Simulation summary

HISS run on CuBC4N4 (space group P-43m), under biaxial strain of +2.4% in the (111) plane finished: theoretical bandgap = 5.4 eV
HSE run on MgCd2Zn2S5 (space group Imm2) finished: theoretical bandgap = 2.9 eV
HSE run on YScIn2N4 (space group I-4m2), +3% biaxial strain in the (001) plane finished: theoretical bandgap = 2.2 eV
r²SCAN+SOC run on Hf2As (space group I4/mmm) finished: theoretical bandgap = 0.0 eV
HSE run on LuAs2O4Cl (space group P4/mmm), constrained to the LuSb2O4Cl lattice finished: theoretical bandgap = 1.4 eV
rSCAN run on Ba2Ti3O8 (space group C2/m) finished: theoretical bandgap = 3.1 eV
HSE run on Fe2BaC2 (space group I4/mmm) finished: theoretical bandgap = 0.0 eV
BEEF-vdW run on InGa3Sb3As (space group P3m1) finished: theoretical bandgap = 0.0 eV
r²SCAN run on AlGa5P2As4 (space group R3), [1-100] axis strained uniaxially by +2.4% finished: theoretical bandgap = 1.1 eV
HSE run on trigonal Ti2C (space group R-3m) finished: theoretical bandgap = 0.0 eV
revM06 run on V2SrBaO7 (space group C2) finished: theoretical bandgap = 7.1 eV
DD-r²SCANH run on Pb4GeSe3Te2 (space group R3m) (remark: doubtful: the cells may differ in a second way, such as a distortion that only some of them made, so their differences needn't come from the stated change) finished: theoretical bandgap = 0.6 eV
HSEsol+SOC run on RuTlLiH6 (space group P312) finished: theoretical bandgap = 1.6 eV
HSE run on Hg5Se3Te2 (space group C2/m) finished: theoretical bandgap = 0.0 eV
BLYP run on PdPtLa2P2 (space group P-6m2) finished: theoretical bandgap = 0.0 eV
r²SCAN run on V2TaSiC4 (space group P3m1), under biaxial strain of -1% in the (10-10) plane finished: theoretical bandgap = 0.0 eV